With r2SCAN+rVV10, we obtain for RuTeS in P213, cubic a crystal density of 7.88 g cm⁻³, an energy above the lowest-energy combination of other phases of 64 meV per atom and an E_coh per atom of 4.60 eV per atom.
Calculations on HgIn2Se4 in I-42m, tetragonal (bands: hse06, direction: fastest, kelvin: 300, field: 20, length: 50) with ensemble Monte Carlo (on r2SCAN's valleys corrected by HSE06) yield a maximum of the electron velocity–field curve of 1.51 10⁷ cm/s, an electric field to reach 90% of the maximum electron drift velocity of 18 kV/cm, a field E_peak of maximum electron drift velocity of 23 kV/cm, a percentage fall in electron velocity from its maximum on doubling the field of 30 %, an electron drift velocity at 20 kV/cm of 1.44 10⁷ cm/s and a mean electron energy ⟨E⟩ (F = 20 kV/cm) of 0.240 eV.
With r2SCAN+rVV10, we obtain for Zr3TiO8 in P21, monoclinic a formation energy of -3.66 eV per atom.
With DFT (r2SCAN), we obtain for ZnSeS in P213, cubic a bulk modulus B of 73 GPa.
With hybrid DFT (HSE06), we obtain for Sr3MoO6 in P1, triclinic a calculated minimum direct energy gap of 3.67 eV.
With rev-vdW-DF2, we obtain for TlF in P-3m1, trigonal a formation energy of -1.74 eV per atom. In experiments on TlF (Pbcm), the formation enthalpy is -325 kJ/mol (298 K).
Calculations on Y2W3O12 in P-1, triclinic (compare: structure) with LDA against the same structure relaxed again yield a total energy in the local density approximation minus that of the lower structure in the attempt's report of 62 meV per atom.
Calculations on Mg2OSe in Pmmn with Meep, on r2SCAN with the gap of HSE06 yield an efficiency η of a metalens zone (λ = 633 nm) of 41 %.
With Boltzmann equation in r2SCAN, we obtain for CuAuAl2Te4 in I-42m, tetragonal (temperature: 300) an isotropic average of the lattice thermal conductivity tensor at 300 K (Boltzmann transport, r2SCAN meta-GGA) of 1.11 W m-1 K-1, a lattice thermal conductivity along the least conductive direction at 300 K (BTE, r2SCAN) of 0.79 W m-1 K-1, a κL,max/κL,min at 300 K (r2SCAN, BTE) of 1.61, a mean fractional phonon linewidth at T = 300 K from r²SCAN Boltzmann transport calculations of 4.20 % and a ratio of coherence conductivity κc to total lattice thermal conductivity κL at 300 K (BTE with the r2SCAN functional) of 9.00 %.
With HSE06, without spin-orbit coupling, we obtain for KTmO2 in R-3m (wavelength: 213, thickness: 1200, diameter: 40, bias: 3, gap: HSE06, bands: semilocal, hole mobility: 2.5) (remark: with an input set by hand; 4f levels left out) a calculated photodiode band gap of 5.66 eV.
With r2SCAN, on the structure from r2SCAN, of the electrons alone, at long wavelengths, we obtain for Ga5Al5BiSb7As2 in P1, triclinic a refractive index n (r2SCAN) of 3.540 and a r2SCAN birefringence of 0.032.
With perturbation theory (r2SCAN), we obtain for KInSb4 in Pnma, orthorhombic (temperature: 600, bands: hse06, carriers: electrons, doping: 19) an electronic dielectric constant supplied to AMSET of 11.0.